Calculations on cubic CaF2 (space group Fm-3m, no. 225) (fluorite lattice, pulled along [100], free to deform laterally and in shear) with r²SCAN (remark: past the first instability in r2SCAN) yield a d(F–F) (most elongated F–F bond, tensile strain ε = 12.5%) of 3.057 Å, a d(F–F) (most elongated F–F bond, tensile strain ε = 15%) of 3.125 Å, a d(F–F) (most elongated F–F bond, tensile strain ε = 17.5%) of 3.193 Å, a d(F–F) (most elongated F–F bond, tensile strain ε = 20%) of 3.261 Å, a d(F–F) (most elongated F–F bond, tensile strain ε = 22.5%) of 3.329 Å and a d(F–F) (most elongated F–F bond, tensile strain ε = 25%) of 3.397 Å.